[GGA-PBE] (100) LaRu₂Si₂ surface (space group #139), 4.2 Å thick film: workfunction = 4.14 eV
[r²SCAN] Al2NP (space group P3m1): formation energy per atom = -0.81 eV per atom
[GGA-PBE] WGeSi (space group I4mm), Nb substituting for W, 1 in 9: electronic density of states near the Fermi level (within about 0.4 eV) = 0.227 states/eV per atom
[GGA-PBEsol] (001) HfTi₄N₅ surface (space group #87), 6.5 Å thick film: electronic density of states near the Fermi level (within about 0.2 eV) = 0.446 states/eV per atom
[PBE+D3(BJ)] TiSSe (space group #156), 2D slab, 4-layer slab: cleavage energy Ecl = 0.56 J m⁻²
[revTPSS] Si₄GeC₃ (space group #215) (remark: doubtful): electronic density of states near the Fermi level (within about 0.4 eV) = 0.131 states/eV per atom
[GGA-PBEsol] Pd2Si (space group P-62m): cell length a = 6.468 Å, lattice parameter c = 3.449 Å; vs measured: a = 6.493 Å (Fe2P type)
[PBE+D3(BJ)] BiSbSe2 (space group P3m1), neutral Se vacancy (site 4 of 6), 36-atom cell: mean outward relaxation of the nearest neighbours around the defect = -0.222 Å, largest displacement magnitude among host-lattice atoms = 0.223 Å
[MACE-MPA-0 (machine-learned potential)] (001) Mn₂Fe₃ surface (space group #12), 13.3 Å thick film: surface energy per unit area = 2.67 J m⁻²
[GGA-PBE] InZrCN (space group #123): cell length a = 3.271 Å, lattice parameter c = 4.948 Å, D_calc = 7.276 g/cm³, ⟨dNN⟩ = 2.313 Å, shortest nearest-neighbor distance = 2.313 Å
[WC] Y4MgZnS8 (space group F-43m): calculated maximum gap around the Fermi energy = 0.958 eV, calculated HOMO-LUMO gap = 0.958 eV
[rSCAN] LaSiGeTaO8 (space group I-4m2), (100) surface, 10.4 Å film (remark: doubtful: it includes the strain energy of another functional's geometry): surface energy per unit area = 0.72 J m⁻²
[GGA-PBE] MgCdZn4O6 (space group Cm), (010) surface, 10.0 Å film: valence band maximum below the vacuum level = 6.35 eV
[RPBE] osbornite (TiN) (remark: doubtful: it includes the strain energy of another functional's geometry): formation energy per atom = -1.76 eV per atom; vs measured: formation enthalpy = -80 kcal/mol (298 K)
[GGA-PBEsol] FePt (space group R-3m), (11-20) surface, 8.1 Å film: calculated E_gap = 0.00 eV; vs measured: bulk FePt (P4/mmm): band gap = 0 eV (metallic, no gap)
[r²SCAN] (100) HfZrSi₂ surface (space group #31), 7.5 Å thick film: electronic density of states near the Fermi level (within about 0.2 eV) = 0.394 states/eV per atom